α-cristobalite SiO2(101) with 4.9 single silanols per nm², reaction O-Hf(C5H5)(NMe2)2* + H2O → O-Hf(NMe2)2(OH)* + CpH (co-reactant's ligand exchange; following O-H* + HfCp(NMe2)3 → O-Hf(C5H5)(NMe2)2* + HNMe2; the grafted Hf is bonded to one O of the surface), 1.63 nm² cell
functional: HSE06-D3(BJ)//r2SCAN+rVV10
remark: r2SCAN+rVV10 missed its lab check on barriers; a higher saddle may lie on the way
activation barrier (from the adsorbed state): 1.19 eV
transition-state energy (relative to the separated reactants): 0.43 eV
reverse barrier (from the adsorbed products): 0.70 eV